First-principles data

the study of a defect (r2SCAN+rVV10, against HSE06's band edges) run on wurtz-stannite Cu2MgSiS4, point defect H_i finished: defect formation energy for a midgap Fermi level, minimized over the allowed atomic chemical potentials = 1.71 eV
r2SCAN+rVV10 run on CuIn3Sb2Te2 [P-4m2] finished: density ρ = 5.82 g/cm^3, ΔE vs. competing phases = 13 meV atom⁻¹, cohesive energy per atom = 3.07 eV atom⁻¹
r2SCAN run on Ba3Lu2O6 (barium lutetium oxide) [Cmce] finished: density ρ = 7.20 g/cm^3, ΔE vs. competing phases = 16 meV atom⁻¹, cohesive energy per atom = 6.16 eV atom⁻¹
the study of a defect (r2SCAN+rVV10, against HSE06's band edges) run on As2O3 (arsenic(III) oxide) [P2_1], point defect Ge_As finished: defect formation energy for a midgap Fermi level, minimized over the allowed atomic chemical potentials = 1.23 eV
HSE06 run on Ag2BeGeS4 [I-4] finished: computed direct band gap = 2.69 eV
r2SCAN+rVV10 run on Sr3Bi2O (strontium bismuth oxide) [Cmcm] finished: elongation of the Wulff shape = 1.02, flatness of the Wulff polyhedron = 1.19, largest {hkl} Wulff area fraction = 21 %, area-averaged γ of the equilibrium crystal shape (ECS) = 0.669 J/m^2, nanoparticle formation energy (size 5 nm) = -1.502 eV atom⁻¹, Wulff shape sphericity Ψ = 0.95
r2SCAN+rVV10 run on RbInSb (rubidium indium antimonide) [P-3m1] finished: ΔHf = -0.3 eV atom⁻¹
HSE06 run on Ba2MgB6O12 [R-3] finished: computed direct band gap = 7.68 eV
r2SCAN+rVV10 run on BaAs2P [C2/m] finished: elongation of the Wulff shape = 1.1, flatness of the Wulff polyhedron = 1.181, largest {hkl} Wulff area fraction = 27 %, area-averaged γ of the equilibrium crystal shape (ECS) = 0.61 J/m^2, nanoparticle formation energy (size 5 nm) = -0.659 eV atom⁻¹, Wulff shape sphericity Ψ = 0.92
HSE06 run on NdBi2O4I [P4/mmm] (remark: 4f levels left out) finished: computed direct band gap = 2.50 eV
r2SCAN+U run on Li12BiFe4O3(HPO4)3(PO4)4(OH) [P1] finished: ΔHf = -2.2 eV atom⁻¹
r2SCAN run on Mg2InTaO6 [R3] finished: electronic contribution to the dielectric constant from r2SCAN = 3.96
r2SCAN run on intermetallic Nb4Ru(110) slab [C2/m] finished: surface energy σ = 2.7 J/m^2
r2SCAN, for its lowest face run on Ta2VC3 (tantalum vanadium carbide) [C2/m] finished: surface energy = 1.57 J/m^2, Φ = 3.78 eV
r2SCAN+rVV10 run on Ho2TeSe2 [Immm] finished: B0 = 46 GPa
the study of adsorption in HSE06 (starting from r2SCAN's structures) run on Ti3WC4 (titanium tungsten carbide) [R-3m], (01-18) surface plane finished: hydrogen adsorption energy calculated with the HSE06 hybrid functional = -0.324 eV
r2SCAN+rVV10 run on half-Heusler LiInSn [F-43m], NSP calculation finished: density ρ = 5.32 g/cm^3, cohesive energy per atom = 2.86 eV atom⁻¹, total DOS at the Fermi energy = 0.016 per eV per atom
HSE06 run on ZnInAsSe [R3m] finished: computed direct band gap = 1.03 eV
r2SCAN run on intermetallic CaNi3Zn2 [Cmmm] finished: ΔHf = -0.3 eV atom⁻¹
r2SCAN+rVV10 run on spinel cadmium indate [Fd-3m] finished: ΔHf = -1.7 eV atom⁻¹
r2SCAN+rVV10 run on intermetallic CaNi3Al2(21-30) slab [P6/mmm], NSP calculation finished: surface energy σ = 1.9 J/m^2
r2SCAN+rVV10 run on intermetallic Ca2Rh [Fm-3m] finished: density ρ = 3.79 g/cm^3, ΔE vs. competing phases = 126 meV atom⁻¹, cohesive energy per atom = 3.61 eV atom⁻¹, total DOS at the Fermi energy = 0.85 per eV per atom
HSE06 run on BaInP (barium indium phosphide) [Pnma] finished: computed band gap Eg = 0.4 eV
PET-MAD, on structures that it relaxed and DFT didn't run on intermetallic UNiRu2(112) slab [P4/mmm] (remark: on (112), next to Ni, Ru and U) finished: dissociative adsorption energy of H2 with fragments on neighboring sites, relaxed and evaluated with a machine-learned potential = -1.06 eV
DD-r2SCANH with spin-orbit coupling run on Ba2Zr3S8 (barium zirconium sulfide) [C2/m] finished: Eg^dir − Eg (DD-r2SCANH) = 0.14 eV
PBEsol run on intermetallic MgAuZn2 [P6_3mc] finished: magnetic moment per atom = 0.0 μB/atom
r2SCAN+rVV10 run on Cu6TaNbTe8 (copper tantalum niobium telluride) [P-4m2], (001) surface plane (remark: may be polar) finished: surface energy σ = 0.6 J/m^2
r2SCAN run on AgSc6S4 (silver scandium sulfide) [Cmcm] finished: volume = 19 Å³/atom
r2SCAN (on a learned potential's structures, which DFT didn't relax again where its forces were small, with any size correction from that potential's own relaxations) run on Sc3BO6 [Cmc2_1], ion: O, by: vacancy, directions: 3 (remark: here with no correction for the supercell's size) finished: migration barrier Em for 3D O diffusion by the vacancy mechanism = 1.01 eV
r2SCAN+rVV10 run on Ga2Te5 (digallium pentatelluride) [I4/m] finished: ΔHf = -0.3 eV atom⁻¹
PBEsol run on intermetallic La3Zn2Sn2 [Immm] finished: ΔHf = -0.6 eV atom⁻¹
G0W0 with spin-orbit coupling run on Zn4TeSe3 [Pmm2] finished: computed band gap Eg = 2.2 eV